Formula  Space group  System  measured  Theory  Remark  Result
In<sub>7</sub>NAs<sub>6</sub>  R3m  under biaxial strain of +0.8% in the (0001) plane  -  DFT-PBEsol  -  volume 26.6 Å³/atom
Zn<sub>3</sub>Se<sub>2</sub>Te  I-4m2  +2% [100] uniaxial strain  -  WC+SOC  -  computed band gap 0.59 eV
Cd2Y4Au4ZnAgIn6  Imm2  -  -  HISS  -  density of states within about 0.4 eV of the Fermi level 0.241 states/eV per atom
intermetallic Co<sub>2</sub>Ag<sub>3</sub>Cu<sub>3</sub>  Amm2  +4.5% shear, axes [010] and [001]  -  DFT-r2SCAN  -  density of states within about 0.2 eV of the Fermi level 0.423 states/eV per atom; spin polarisation near the Fermi level -34.85 %; largest spin moment on one atom 1.870 μB; energy relative to the unstrained cell 6.802 meV/atom; shear stress 3.417 GPa
cadmium gallium oxide Cd<sub>2</sub>Ga<sub>2</sub>O<sub>5</sub>  R3m  +3.6% shear, axes [0001] and [11-20]  -  DFT-HSE06  -  computed band gap 1.34 eV
manganese silver indium telluride MnAgIn<sub>2</sub>Te<sub>4</sub>  I-42m  under biaxial strain of -3% in the (001) plane  -  DFT (LDA)  -  computed band gap 0.00 eV
In<sub>6</sub>AsSb<sub>5</sub>  Pmm2  -  -  DFT-PBEsol  -  volume 33.5 Å³/atom
intermetallic LuCr<sub>2</sub>Ga<sub>2</sub>  I4/mmm  -  -  DFT-PBEsol  -  volume 16.1 Å³/atom
intermetallic VPt<sub>7</sub>  Fm-3m  -  -  DFT (LDA)  doubtful  net magnetic moment 0.14 μB/atom
tantalum oxide TaO<sub>2</sub>  Fm-3m  -  TaO2 (tetragonal, P42/mnm): density = 10 g/cm³ (298 K)  DFT-r2SCAN  -  density 11.53 g/cm³; mean distance to the nearest neighbour 2.151 Å; lattice constant a 4.968 Å; shortest distance from Ta to another atom 2.151 Å
InCrFCl2  P4/mmm  spins 120° spiral  -  DFT-r2SCAN  -  largest spin moment on one atom 3.082 μB; energy relative to the parallel start 2.515 meV per Cr atom
ZrB  Pnma  on the lattice of TiB  -  DFT-r2SCAN  -  mean distance to the nearest neighbour 2.057 Å; mean distance from the Zr site to its 7 nearest neighbours 2.392 Å